Compound; Symmetry; Functional; Remark; Result
Sn₂Pt₂NbSc; Pmn2₁, No. 31; HSE06 + SOC; -; "intrinsic S at T = 600 K (DOS scattering model) 100 μV K⁻¹; intrinsic S at T = 900 K (DOS scattering model) 135 μV K⁻¹"
DyMoB4; Pbam; r2SCAN + SOC; The undoped crystal's own electrons and holes change the coefficient by 10 μV/K or more up to 10¹⁸ per cm³ at 300 K, up to 10¹⁹ at 600 K and up to 10²⁰ at 900 K, and the second set's often at heavier doping and lower temperature too. Those values, of which some even have their sign reversed, hang on the gap, and on giving electrons and holes the same relaxation time. r2SCAN usually makes a gap too narrow. In the DFT code and without spin-orbit coupling, HSE06 gives these bands a gap of 0.49 eV; "intrinsic S at T = 300 K (DOS scattering model) 138 μV K⁻¹; intrinsic S at T = 600 K (DOS scattering model) 122 μV K⁻¹; intrinsic S at T = 900 K (DOS scattering model) 96 μV K⁻¹"
InPd₅As; P4/mmm, No. 123; r2SCAN + SOC; The undoped crystal's own electrons and holes change the coefficient by 10 μV/K or more up to 10²⁰ per cm³ at 300 K, up to 10²¹ at 600 K and up to 10²¹ at 900 K, and the second set's often at heavier doping and lower temperature too. Those values, of which some even have their sign reversed, hang on the overlap, and on giving electrons and holes the same relaxation time. r2SCAN can close a real gap; "intrinsic S at T = 300 K (DOS scattering model) 5 μV K⁻¹; intrinsic S at T = 600 K (DOS scattering model) 12 μV K⁻¹; intrinsic S at T = 900 K (DOS scattering model) 15 μV K⁻¹"
Ag2GeSiTe4; Fmm2; r2SCAN + SOC; The undoped crystal's own electrons and holes change the coefficient by 10 μV/K or more up to 10¹⁸ per cm³ at 300 K, up to 10¹⁹ at 600 K and up to 10²⁰ at 900 K, and the second set's often at heavier doping and lower temperature too. Those values, of which some even have their sign reversed, hang on the gap, and on giving electrons and holes the same relaxation time. r2SCAN usually makes a gap too narrow. HSE06 gives these bands a gap of 0.41 eV; "intrinsic S at T = 300 K (DOS scattering model) -165 μV K⁻¹; intrinsic S at T = 600 K (DOS scattering model) -126 μV K⁻¹; intrinsic S at T = 900 K (DOS scattering model) -106 μV K⁻¹"
Heusler SnTiRu₂; Fm3̄m, No. 225; HSE06 + SOC; -; "intrinsic S at T = 600 K (DOS scattering model) 543 μV K⁻¹; intrinsic S at T = 900 K (DOS scattering model) 358 μV K⁻¹"
In₂O₃; Pnma, No. 62; r2SCAN + SOC; The undoped crystal's own electrons and holes change the coefficient by 10 μV/K or more up to 10¹⁸ per cm³ at 600 K and up to 10¹⁹ at 900 K, and the second set's often at heavier doping and lower temperature too. Those values, of which some even have their sign reversed, hang on the gap, and on giving electrons and holes the same relaxation time. r2SCAN usually makes a gap too narrow. HSE06 gives these bands a gap of 1.68 eV; "intrinsic S at T = 600 K (DOS scattering model) -659 μV K⁻¹; intrinsic S at T = 900 K (DOS scattering model) -396 μV K⁻¹"
SnZn₂SiN₄; Pmn2₁, No. 31; r2SCAN + SOC; -; intrinsic S at T = 900 K (DOS scattering model) -877 μV K⁻¹
HfPbS₃; Pnma, No. 62; HSE06 + SOC; -; intrinsic S at T = 900 K (DOS scattering model) -191 μV K⁻¹